{"formula": "a free-standing (001) film of 8 cation layers cut from polar orthorhombic (Pca21) Hf0.5Zr0.5O2", "case": "polar axis c, Hf and Zr in alternate planes, with 2 × (O replaced by 2 F) on each face per 26 Å² cell, faces named by its polarization as cut", "xc": "r²SCAN on r²SCAN+rVV10 geometries", "remark": "not checked against measurements; the film left that phase as it relaxed, and what it became depends on the search", "excess energy per surface area (mean of both faces, relative to the crystal and free HF and H2O at 0 K) [J/m²]": -1.615, "energy relative to the bulk monoclinic (P21/c) phase and free HF and H2O at 0 K [meV per cation]": -277.9, "vacuum level at the polarization's positive face minus that at its negative face [eV]": 0.00}
{"formula": "the aqueous conversion of [Cu(C4H4O4)(H2O)5] (octahedral, doublet, ligand bound by 1 carboxyl O) to [Cu(C4H4O4)(H2O)2] (square planar, doublet, ligand bound by 2 carboxyl O)", "case": "balanced by liquid water; ligand, in any protonation state: succinate", "xc": "LC-ωPBE-D3(BJ)/SMD//B3LYP-D4 with no outer waters", "remark": "not checked against measurements", "standard Gibbs energy change at 25 °C [kJ/mol]": -19.5}
{"formula": "B1 magnesium oxide", "case": "carbon-on-oxygen substitution (C_O), charge 0, spin 1, about D3d symmetry, nucleus: Mg with 5 O at 2.04 to 2.14 Å and 1 C at 2.18 Å, 2.18 Å from the atom with the most spin, mean of 6 alike", "xc": "hybrid DFT (HSE06)", "quadrupole coupling eQVzz/h of ²⁵Mg [MHz]": -4.71, "field-gradient asymmetry η": 0.02, "net spin on the atom (in its Voronoi cell) [electrons]": 0.044, "net s spin on the atom (in its PAW sphere) [electrons]": 0.004, "net p spin on the atom (in its PAW sphere) [electrons]": 0.007, "net d spin on the atom (in its PAW sphere) [electrons]": 0.005}
{"formula": "trigonal Nb2N (diniobium nitride)", "sg": "P-31m", "case": "W impurity, rich limits from the elemental reference phases or the onset of spontaneous vacancy formation, neglecting secondary compound phases", "xc": "PBEsol on r²SCAN geometries", "remark": "not checked against measurements; a lower, disordered structure isn't counted; this route is in doubt", "equilibrium activation energy of diffusion as an interstitial, from its most stable site (Nb-rich) [eV]": 7.61, "equilibrium activation energy of diffusion as an interstitial, from its most stable site (N-rich) [eV]": 9.22}
{"formula": "OH adlayer on the Si-terminated TiSi(210) surface (b < c < a)", "case": "simulation cell of 0.97 nm² in the surface plane", "xc": "rev-vdW-DF2", "remark": "not checked against measurements", "mean formation energy per adsorbate (1.0 per nm², against H2O(g) and H2(g)) [eV]": -0.97, "mean formation energy per adsorbate (4.1 per nm², against H2O(g) and H2(g)) [eV]": -0.98, "mean formation energy per adsorbate (6.2 per nm², against H2O(g) and H2(g)) [eV]": -0.96}
{"formula": "Ru(0001) surface with a 1/4 ML p(2×2) oxygen adlayer in hcp hollow sites", "case": "O atom (in ClMoO2; bonded to Mo, and to Ru of the surface) of the adsorbed product of the step MoO2Cl2 → MoO2Cl* + Cl*, adsorbate coverage of 0.99 per nm²", "xc": "r²SCAN ΔSCF on r²SCAN+rVV10 geometries", "remark": "not checked against measurements; the product may have lower forms", "core-level O 1s binding-energy shift (relative to O bonded to Mo in gaseous MoO2Cl2, after adding the adsorbate-free surface's work function) [eV]": -3.05, "initial-state part of the O 1s shift (relative to O bonded to Mo in gaseous MoO2Cl2, after adding the adsorbate-free surface's work function) [eV]": -0.12, "final-state (screening) part of the O 1s shift (relative to O bonded to Mo in gaseous MoO2Cl2, after adding the adsorbate-free surface's work function) [eV]": -2.93}
{"formula": "amorphous Si52N56H16 (a model of Si-rich SiN:H at 13 at.% H concentration)", "case": "reaction Si-N + H2 → Si-H + H-N of one molecule with one Si-N bond, at one 1.79 Å bond picked for a low product, with the attacked Si bonded to 3 N and 1 Si, and the leaving N to 3 Si at angles of 111° and 128° to the bond", "xc": "r²SCAN+rVV10", "remark": "the glass is a bond-switching model", "calculated gap of the cell at Γ (before the molecule comes) [eV]": 2.65, "calculated gap of the cell at Γ (with the molecule beside it, before it reacts) [eV]": 2.65, "calculated gap of the cell at Γ (at the transition state) [eV]": 2.65, "calculated gap of the cell at Γ (in the product) [eV]": 2.55}
{"formula": "(C_Se–V_Se) pair, both in one Se plane, in free-standing trigonal-prismatic (2H) monolayer WSe2", "xc": "r²SCAN+rVV10", "remark": "not checked against measurements", "binding energy (positive if they attract) (between neutral defects) [eV]": -0.03}
{"formula": "dimerized Si(100)-(2×1) with one terminal Si-F bond per dimer atom", "case": "etch step (*Ge)2(*GeF)SiF + HF(g) → (*Ge)(*GeF)SiF2 + *GeH (HF breaking the Si-Ge back bond; Ge in place of three of the site's Si neighbours), periodic slab with a lateral area of 1.18 nm²", "xc": "HSE06-D3(BJ)//r²SCAN+rVV10 with a ωB97M-V cluster correction", "remark": "not checked against measurements", "adsorption energy before reaction (negative if bound) [eV]": -0.34, "reaction energy (from the separated reactants to the product) [eV]": -0.64}
{"formula": "clean W(110)", "case": "C atom (in CH3; bonded to 3 H, and to 3 W of the surface; one of 2 alike) of reacted AlMe3 (split into CH3Al (on W) and 2 × CH3 (on W)), adsorbate coverage of 0.88 per nm²", "xc": "r²SCAN ΔSCF on r²SCAN+rVV10 geometries", "remark": "its lab check passed, but had no case like this; other products may be lower", "core-level C 1s binding energy (from the Fermi level, calibrated to one measured line) [eV]": 284.35}
{"formula": "isolated neutral Al–Pt atom pair", "case": "zero of energy at infinitely separated atoms, lowest electronic state obtained", "xc": "scalar-relativistic ωB97M-V", "remark": "not checked against measurements", "interaction energy (0.6 Å apart) [eV]": 814.0, "interaction energy (0.7 Å apart) [eV]": 480.4, "interaction energy (0.8 Å apart) [eV]": 295.2}
{"formula": "gaseous SbCl4", "case": "name: antimony tetrachloride", "xc": "CCSD(T)//ωB97X-D3(BJ)", "remark": "not checked against measurements", "vertical ionization energy [eV]": 9.19, "adiabatic ionization energy [eV]": 8.03, "vertical electron affinity [eV]": 3.47, "adiabatic electron affinity [eV]": 4.46, "anion vertical detachment energy [eV]": 4.97}
{"formula": "the reaction IrO(cod)* → Ir(cod)* + O* on Ir(211)", "case": "cod: 1,5-cyclooctadiene", "xc": "r²SCAN+rVV10//rev-vdW-DF2", "remark": "the same calculation in rev-vdW-DF2 missed its lab check", "activation barrier from the adsorbed reactant [eV]": 0.47}
{"formula": "3C-silicon carbide", "case": "strontium-on-silicon substitution (Sr_Si), charge state +2, 2 unpaired electrons", "xc": "DFT (PBEsol)", "remark": "its small supercell probably lowers the symmetry; from a small supercell, whose images affect the defect strongly", "on-site force constant of Sr (softest direction) [eV/Å²]": 9.6, "on-site force constant of Sr (intermediate direction) [eV/Å²]": 10.1, "on-site force constant of Sr (stiffest direction) [eV/Å²]": 13.3}
{"formula": "unsupported 5-cation-layer ZrO2 (111) slab cleaved from the monoclinic P21/c phase", "case": "with 3 adsorbed H2O per face in a 49 Å² surface unit cell", "xc": "one-shot HSE06 on r²SCAN+rVV10 orbitals and geometries", "remark": "this method missed its lab check; sensitive to the arrangement of H; the k-mesh can miss a band edge", "ionisation energy (from the bulk band edge, mean of both faces) [eV]": 7.47}
{"formula": "HfO2(-111) (monoclinic, hydroxylated, 2.3 terminal OH nm⁻² + 2.3 bridging OH nm⁻²)", "case": "Br atom (in Br3Hf; bonded to Hf, and to Hf of the surface; Br-Hf 2.66 Å, Br-surface Hf 2.87 Å) of the adsorbed product of the step O-H* + HfBr4 → O-HfBr3* + HBr, adsorbate coverage of 0.76 per nm²", "xc": "r²SCAN ΔSCF on r²SCAN+rVV10 geometries", "remark": "its lab check passed, but had no case like this; the product may have lower forms", "core-level Br 3d5/2 binding energy (from the vacuum level of the adsorbate-free surface, calibrated to one measured line) [eV]": 74.09}
{"formula": "orthorhombic TiSi2 (titanium disilicide)", "sg": "Cmcm", "case": "carbon interstitial (C_i)", "xc": "DFT (r2SCAN)", "remark": "not checked against measurements", "formation energy relative to that of C's most stable site (extreme Ti-rich limit, where a native defect costs no energy) [eV]": 1.02, "formation energy relative to that of C's most stable site (extreme Si-rich limit, where a native defect costs no energy) [eV]": 0.53, "formation energy relative to that of C's most stable site (chemical potentials midway between their two extremes) [eV]": 0.41}
{"formula": "SiHF(ads) → SiH(ads) + F(ads) on Si-terminated tetragonal WSi2(112)", "xc": "optB88-vdW//rev-vdW-DF2", "remark": "the same calculation in rev-vdW-DF2 missed its lab check; the surface itself rearranges", "activation barrier from the adsorbed reactant [eV]": 0.67}
{"formula": "tetragonal ordered Ge0.25Si0.75", "sg": "P-4m2", "case": "potassium interstitial (K_i), ordered alloy, at the chemical-potential limit that minimizes the defect formation energy, μ_K = -0.58 eV referenced to the element", "xc": "r²SCAN with HSE06 band edges + a hydrogenic model with r²SCAN's band mass", "remark": "a lower state may be missing; not checked against measurements", "formation energy with Fermi level at valence band top (charge 0) [eV]": 4.87}
{"formula": "Ti(C2H5)(CH3)Cl2 on Al-terminated Al3Ti(110)", "xc": "rev-vdW-DF2", "C-C bond length within the adsorbate [Å]": 1.54, "Ti-Cl bond length within the adsorbate [Å]": 2.46}
{"formula": "YCp3 adsorbed on hydroxylated α-Al2O3(0001), with 15.3 bridging OH per nm²", "case": "not dissociated, surface concentration 0.73E14 cm-2", "xc": "r²SCAN+rVV10", "deformation energy of the surface [eV]": 0.05, "deformation energy of the adsorbate [eV]": 0.05, "interaction energy of the deformed adsorbate and surface [eV]": -1.03, "nonlocal dispersion term of the adsorption energy [eV]": -0.61}
{"formula": "reaction Ti(N(CH3)2)Cl* → Ti(N(CH3)2)* + Cl* on Al-terminated γ-TiAl(110)", "xc": "optB88-vdW//rev-vdW-DF2", "remark": "the same calculation in rev-vdW-DF2 missed its lab check; the top lies below the separated reactants or products", "activation barrier from the adsorbed reactant [eV]": 0.98}
{"formula": "amorphous In-Ga-Zn oxide (In:Ga:Zn = 2:1:1)", "case": "Zn atom (bonded to 4 O; 2.85 Å from the defect) at interstitial H (charge -1; as H on metal; nearest metals Zn at 1.6 Å, In at 2.0 Å, In at 2.4 Å, Zn at 2.8 Å and Ga at 3.7 Å)", "xc": "HSE06 on r²SCAN geometries", "remark": "such values missed their lab check; a learned potential made the glass; usually not the lowest form at this charge; includes a lasting rearrangement of the glass", "quadrupole coupling C_Q of ⁶⁷Zn [MHz]": 20.7}
{"formula": "amorphous Ga-Zn oxide (Ga:Zn = 2:1)", "case": "O atom (bonded to 2 Ga and 1 Zn; 3.55 Å from the defect) at an O vacancy (charge +2; the missing O was bonded to 3 Ga; nearest metals Ga at 2.0 Å, Ga at 2.2 Å, Ga at 2.4 Å, Zn at 3.1 Å and Ga at 3.1 Å)", "xc": "LAK on r²SCAN geometries", "remark": "such values missed their lab check; a learned potential made the glass", "quadrupole coupling C_Q of ¹⁷O [MHz]": 5.71}
{"formula": "the gas-phase dissociative ionization e⁻ + GaMe(OAc) → Ga(OAc) + CH3⁺ + 2 e⁻", "xc": "B2GP-PLYP-D3(BJ)//ωB97X-D3(BJ)", "remark": "not checked against measurements", "thermochemical threshold energy at 0 K [eV]": 10.81}
{"formula": "tetragonal P42/nmc HfO2 with Ti substituting 6.25% of the cations", "case": "Hf30Ti2O64 SQS supercell, one configuration, matched to the polar phase's (111) plane at -1% biaxial strain, own lowest-energy orientation", "xc": "DFT-LDA", "remark": "not checked against measurements; the tetragonal cell is distorted, and is tetragonal only on average", "calculated band gap (counting any defect levels) [eV]": 3.40}
{"formula": "bare (010) face of beta-Ga2O3", "case": "C atom (in C5HF6O2; bonded to O and 2 C, and to O of the surface) of reacted hexafluoroacetylacetone (enol) (split into C5HF6O2 (on Ga and O) and H (on O)), adsorbate coverage of 0.73 per nm²", "xc": "r²SCAN+rVV10", "remark": "the surface is metastable, as it has a lower form; other products may be lower", "bond length C-O [Å]": 1.35, "bond length C-C [Å]": 1.56, "bond length C-O (to the surface) [Å]": 1.49, "height above the adsorbate-free surface's top heavy atom [Å]": 1.4}
{"formula": "H_i defect in amorphous In-Ga-Zn oxide, cation ratio In:Ga:Zn = 1:1:2", "case": "H attached to Zn (1.66 Å) and a second Zn (1.68 Å), 2.49 Å from the closest O, charge state q = -1", "xc": "DFT (r2SCAN)", "remark": "a learned potential made the glass; this method's wavenumbers just missed their lab check", "highest harmonic wavenumber of H [cm-1]": 1626, "Bader charge of H [e]": -0.44}
{"formula": "gaseous SbF⁻", "case": "doublet, anion of: antimony monofluoride", "xc": "ωB97X-D3(BJ)", "Sb-F distance [Å]": 2.011}
{"formula": "CH2_ads → CH_ads + H_ads on aluminum-terminated RuAl(100)", "xc": "optB88-vdW//rev-vdW-DF2", "remark": "not checked against measurements", "reaction energy (each species adsorbed separately) [eV]": 0.58}
{"formula": "rhombohedral Pb2ZrTiO6 (PZT 50/50)", "sg": "R3m", "case": "antimony-on-lead substitution (Sb_Pb), Wyckoff 3a site, 9-fold coordinated by O, mean neighbour distance 2.77 Å", "xc": "hybrid DFT (HSE06)", "remark": "this method missed its lab check on levels", "zero phonon line (hole capture at charge 0) [eV]": 3.30, "relaxation energy (hole capture at charge 0) [eV]": 1.19, "mean phonon energy (hole capture at charge 0) [meV]": 73, "classical barrier to nonradiative capture (hole capture at charge 0) [eV]": 0.94, "emission peak if radiative (hole capture at charge 0) [eV]": 2.12, "emission width at 300 K (hole capture at charge 0) [eV]": 0.73}
{"formula": "SiC (polytype 3C, space group F-43m, dopant Al, C-site dopant occupancy 6.25%, concentration 3.0×10²¹ cm⁻³)", "case": "regularly spaced neutral dopants, constrained to the pristine r2SCAN cell, no SO coupling", "xc": "TASK on r²SCAN geometries", "remark": "not checked against measurements; its carriers are neither clearly free nor bound; the valence band edge is ill-defined", "calculated mean energy of the lowest minority-spin impurity band in the gap (above the valence band edge) [eV]": 1.09, "calculated bottom of the lowest minority-spin impurity band in the gap (above the valence band edge) [eV]": 0.88, "calculated top of the lowest minority-spin impurity band in the gap (above the valence band edge) [eV]": 1.70, "filling of the lowest minority-spin impurity band in the gap [%]": 96, "share on Al of the lowest minority-spin impurity band in the gap [%]": 21, "share on Al's neighbors of the lowest minority-spin impurity band in the gap [%]": 33}